BaAlGe (barium aluminum germanide) (P6_3/mmc, hexagonal), (10-13)-oriented surface by r2SCAN meta-GGA → surface energy 0.70 J/m2
Mo3C2 (C2/m), (10-1) surface by r2SCAN meta-GGA → work function 4.31 eV
half-Heusler GePtTi by r2SCAN meta-GGA → formation energy -0.98 eV/atom
Be2Si9S20 (P-42m), temperature: 300 by r2SCAN meta-GGA → lattice thermal conductivity in its best direction at 300 K by the Boltzmann equation in r2SCAN 7.43 W/(m K), mean lattice thermal conductivity with one isotope of each element at 300 K by the Boltzmann equation in r2SCAN 4.06 W/(m K), share of the heat-carrying phonons' scattering that is by four-phonon collisions at 300 K by the Boltzmann equation in r2SCAN 16.1 %, free path beyond which half of the heat is carried at 300 K by the Boltzmann equation in r2SCAN 17.4 nm, lattice thermal conductivity along a at 300 K by the Boltzmann equation in r2SCAN 2.19 W/(m K), lattice thermal conductivity along b at 300 K by the Boltzmann equation in r2SCAN 2.19 W/(m K)
O6PbSi2 (C2/c, monoclinic) by DD-r2SCANH with spin-orbit coupling → calculated band gap 4.62 eV
Ag-Hg compound AgHg3 (Pm-3m, cubic), (211)-oriented surface by r2SCAN meta-GGA → surface energy 0.20 J/m2
AlN (aluminum nitride) (P6_3mc, hexagonal) by r2SCAN meta-GGA → bulk modulus 73 GPa; vs expt.: AlN (wurtzite, P63mc): bulk modulus 210 GPa (300 K)
LiGa2AsTe2 (I-4m2) by DD-r2SCANH with spin-orbit coupling → excess of the least direct gap over the band gap by DD-r2SCANH 0.00 eV
GePtTe (Pca2_1, orthorhombic) by r2SCAN+rVV10 → bulk modulus 125 GPa
orthorhombic FeO3Y by r2SCAN+U → net magnetic moment 0.00 μB/atom
AsGeHf (P4/nmm, tetragonal) by r2SCAN meta-GGA → density 9.78 g/cm³, energy above competing phases 54 meV/atom, cohesive energy 5.08 eV/atom, states at Fermi level 0.31 per eV per atom
B2MgO6Zr (R-3, rhombohedral) by r2SCAN, at 300 K with vibrations → volume at 300 K with vibrations by r2SCAN 10.00 Å³ per atom
CaLaNiN2 (calcium lanthanum nickel nitride) (Pnma, orthorhombic), (210)-oriented surface by r2SCAN meta-GGA → work function 2.62 eV
In2HfO5 (indium hafnium oxide) (Pnma, orthorhombic), (011)-oriented surface by r2SCAN meta-GGA → surface energy 1.02 J/m2
ZnGa3Al2As6 (zinc gallium aluminum arsenide) (P31m, trigonal), (11-20)-oriented surface by r2SCAN meta-GGA → surface energy 0.67 J/m2
CsLiCu2Se3 (cesium lithium copper selenide) (P4_2/mmc, tetragonal) by r2SCAN meta-GGA → density 5.09 g/cm³, energy above competing phases 56 meV/atom, cohesive energy 3.25 eV/atom, states at Fermi level 0.66 per eV per atom
BaGeAs2 (C2/c) by HSE06+D3 → calculated band gap 1.09 eV
As2Ge3HgSi4 (P-3m1, trigonal) by r2SCAN+rVV10 → bulk modulus 43 GPa
NiRh3Si8 (Pm-3m) by r2SCAN meta-GGA → bulk modulus 173 GPa
ScSiTe3(0001) surface (R-3, rhombohedral) by r2SCAN+rVV10 → ionization energy 5.66 eV
NaMoO2 (P-1), temperature: 900, bands: hse06, carriers: electrons, doping: 19 by strained cells' levels (r2SCAN, without spin-orbit coupling) → electrons' deformation potential 1.3 eV
TmCuO2 (thulium copper oxide) (R-3m, rhombohedral) by r2SCAN+U → formation energy -2.76 eV/atom
Ge2N5Ti2 (P-3m1, trigonal) by linear response in r2SCAN → electron-phonon coupling λ 0.63
AgBe3AlTe5 (silver beryllium aluminum telluride) (P1, triclinic) by r2SCAN+rVV10 → net magnetic moment 0.00 μB/atom